compound  system  method  remark  result
an isolated pair of neutral Al and Nb atoms  lowest electronic state found, head-on collision, by centre-of-mass energy  scalar-relativistic ωB97M-V  not checked against measurements  r_min at 1000 eV 0.510 angstrom; r_min at 3000 eV 0.3367 angstrom
copper–rhenium neutral-atom pair in isolation  head-on impact, CM-frame energies, lowest electronic state obtained  scalar-relativistic CCSD(T)  not checked against measurements; lacks spin-orbit coupling, which matters here  r_min at 1 eV 1.937 angstrom; r_min at 3 eV 1.806 angstrom; r_min at 30 eV 1.346 angstrom
selenium–bismuth neutral-atom pair in isolation  head-on impact, CM-frame energies, lowest electronic state obtained  scalar-relativistic Hartree-Fock  not checked against measurements  r_min at 300 eV 0.964 angstrom; r_min at 1000 eV 0.713 angstrom; r_min at 3000 eV 0.518 angstrom
hydrogen–tantalum neutral-atom pair in isolation  head-on impact, CM-frame energies, lowest electronic state obtained  scalar-relativistic Hartree-Fock  not checked against measurements; lacks spin-orbit coupling, which matters here  r_min at 1 eV 1.288 angstrom; r_min at 3 eV 1.190 angstrom; r_min at 10 eV 0.999 angstrom; r_min at 30 eV 0.775 angstrom; r_min at 100 eV 0.544 angstrom
aluminum–calcium neutral-atom pair in isolation  head-on impact, CM-frame energies, lowest electronic state obtained  scalar-relativistic LDA  not checked against measurements  r_min at 1 eV 2.094 angstrom; r_min at 3 eV 1.882 angstrom; r_min at 10 eV 1.531 angstrom; r_min at 30 eV 1.233 angstrom; r_min at 100 eV 0.932 angstrom; r_min at 300 eV 0.643 angstrom
aluminum–platinum neutral-atom pair in isolation  head-on impact, CM-frame energies, lowest electronic state obtained  scalar-relativistic r2SCAN  not checked against measurements; lacks spin-orbit coupling, which matters here  r_min at 1 eV 1.650 angstrom; r_min at 3 eV 1.592 angstrom; r_min at 10 eV 1.461 angstrom; r_min at 30 eV 1.275 angstrom; r_min at 100 eV 1.031 angstrom
titanium–antimony neutral-atom pair in isolation  head-on impact, CM-frame energies, lowest electronic state obtained  scalar-relativistic CCSD(T)  not checked against measurements; less sure, as one determinant describes the pair poorly  r_min at 1 eV 1.993 angstrom; r_min at 3 eV 1.887 angstrom; r_min at 10 eV 1.685 angstrom; r_min at 30 eV 1.429 angstrom; r_min at 3000 eV 0.4231 angstrom
cobalt–ruthenium neutral-atom pair in isolation  head-on impact, CM-frame energies, lowest electronic state obtained  scalar-relativistic PBE0  not checked against measurements  r_min at 1000 eV 0.601 angstrom; r_min at 3000 eV 0.4251 angstrom
sulfur–chlorine neutral-atom pair in isolation  head-on impact, CM-frame energies, lowest electronic state obtained  scalar-relativistic r2SCAN  not checked against measurements  r_min at 1000 eV 0.434 angstrom; r_min at 3000 eV 0.2704 angstrom
boron–strontium neutral-atom pair in isolation  head-on impact, CM-frame energies, lowest electronic state obtained  scalar-relativistic PBE0  not checked against measurements  r_min at 1000 eV 0.3718 angstrom; r_min at 3000 eV 0.2242 angstrom
scandium–tin neutral-atom pair in isolation  head-on impact, CM-frame energies, lowest electronic state obtained  scalar-relativistic ωB97M-V  not checked against measurements  r_min at 1 eV 2.129 angstrom; r_min at 3 eV 1.950 angstrom; r_min at 10 eV 1.697 angstrom; r_min at 30 eV 1.432 angstrom; r_min at 100 eV 1.123 angstrom; r_min at 300 eV 0.846 angstrom
isolated system of two neutral cadmium atoms  head-on impact, CM-frame energies, lowest electronic state obtained  scalar-relativistic ωB97M-V  not checked against measurements  r_min at 1 eV 2.419 angstrom; r_min at 3 eV 2.123 angstrom; r_min at 10 eV 1.806 angstrom; r_min at 30 eV 1.530 angstrom; r_min at 100 eV 1.238 angstrom; r_min at 300 eV 0.971 angstrom
an isolated pair of neutral Li and Ar atoms  lowest electronic state found, head-on collision, by centre-of-mass energy  scalar-relativistic LDA  not checked against measurements  r_min at 1 eV 1.757 angstrom; r_min at 3 eV 1.510 angstrom; r_min at 10 eV 1.228 angstrom; r_min at 30 eV 0.949 angstrom; r_min at 100 eV 0.620 angstrom; r_min at 300 eV 0.4116 angstrom
iodine–bismuth neutral-atom pair in isolation  head-on impact, CM-frame energies, lowest electronic state obtained  scalar-relativistic LDA  not checked against measurements  r_min at 300 eV 1.058 angstrom; r_min at 1000 eV 0.792 angstrom; r_min at 3000 eV 0.580 angstrom
an isolated pair of neutral F and Sr atoms  lowest electronic state found, head-on collision, by centre-of-mass energy  scalar-relativistic MP2  not checked against measurements  r_min at 1000 eV 0.4438 angstrom; r_min at 3000 eV 0.2896 angstrom
barium–tungsten neutral-atom pair in isolation  head-on impact, CM-frame energies, lowest electronic state obtained  scalar-relativistic r2SCAN  not checked against measurements  r_min at 300 eV 1.012 angstrom; r_min at 1000 eV 0.758 angstrom; r_min at 3000 eV 0.559 angstrom
an isolated pair of neutral S and Te atoms  lowest electronic state found, head-on collision, by centre-of-mass energy  scalar-relativistic MP2  not checked against measurements  r_min at 1 eV 1.774 angstrom; r_min at 3 eV 1.712 angstrom; r_min at 10 eV 1.576 angstrom; r_min at 30 eV 1.378 angstrom; r_min at 100 eV 1.092 angstrom; r_min at 300 eV 0.824 angstrom
xenon–lutetium neutral-atom pair in isolation  head-on impact, CM-frame energies, lowest electronic state obtained  scalar-relativistic ωB97M-V  not checked against measurements  r_min at 1000 eV 0.743 angstrom; r_min at 3000 eV 0.548 angstrom
calcium–barium neutral-atom pair in isolation  head-on impact, CM-frame energies, lowest electronic state obtained  scalar-relativistic r2SCAN  not checked against measurements; the basis may hold a barely bound electron too tightly  r_min at 1000 eV 0.610 angstrom
calcium–xenon neutral-atom pair in isolation  head-on impact, CM-frame energies, lowest electronic state obtained  scalar-relativistic PBE0  not checked against measurements  r_min at 1000 eV 0.610 angstrom; r_min at 3000 eV 0.4189 angstrom
strontium–tellurium neutral-atom pair in isolation  head-on impact, CM-frame energies, lowest electronic state obtained  scalar-relativistic LDA  not checked against measurements  r_min at 1 eV 2.109 angstrom; r_min at 3 eV 2.024 angstrom; r_min at 10 eV 1.830 angstrom; r_min at 30 eV 1.559 angstrom; r_min at 100 eV 1.237 angstrom; r_min at 300 eV 0.952 angstrom
gallium–platinum neutral-atom pair in isolation  head-on impact, CM-frame energies, lowest electronic state obtained  scalar-relativistic ωB97M-V  not checked against measurements  r_min at 300 eV 0.898 angstrom; r_min at 1000 eV 0.668 angstrom; r_min at 3000 eV 0.4944 angstrom
an isolated pair of neutral Fe and W atoms  lowest electronic state found, head-on collision, by centre-of-mass energy  scalar-relativistic r2SCAN  not checked against measurements; lacks spin-orbit coupling, which matters here  r_min at 1 eV 1.623 angstrom; r_min at 3 eV 1.546 angstrom; r_min at 10 eV 1.412 angstrom; r_min at 30 eV 1.249 angstrom; r_min at 100 eV 1.039 angstrom
scandium–bromine neutral-atom pair in isolation  head-on impact, CM-frame energies, lowest electronic state obtained  scalar-relativistic CCSD(T)  not checked against measurements  r_min at 3000 eV 0.3768 angstrom